Task: estimate the HSE06 ΔSCF on r²SCAN+rVV10 geometries result for a Cl atom (in Cl3H2MoO2; bonded to Mo; one of 3 alike) of the adsorbed product of the step O-MoOCl3* + H2O → O-MoCl3(OH)2* (earlier: MoOCl4 binds at O-H and loses Cl as HCl) on α-cristobalite SiO<sub>2</sub>(101) with 4.9 Q³ silanols/nm² (coverage 0.61 per nm²) (remark: not checked against measurements; the product may have lower forms).
Answer: core-level Cl 2p3/2 binding-energy shift (relative to Cl bonded to Mo in gaseous MoOCl4) -1.00 eV

Task: estimate the r²SCAN ΔSCF on r²SCAN+rVV10 geometries result for a Cl atom (bonded to Al of the surface) of reacted Cl2 (split into Cl (on O) and Cl (on Al)) on clean (0001)-oriented α-Al<sub>2</sub>O<sub>3</sub> surface (coverage 0.73 per nm²) (remark: not checked against measurements; other products may be lower).
Answer: core-level Cl 2p3/2 binding-energy shift (relative to Cl bonded to Cl in gaseous Cl2) -5.14 eV, initial-state part of the Cl 2p3/2 shift (relative to Cl bonded to Cl in gaseous Cl2) -4.02 eV and final-state (screening) part of the Cl 2p3/2 shift (relative to Cl bonded to Cl in gaseous Cl2) -1.12 eV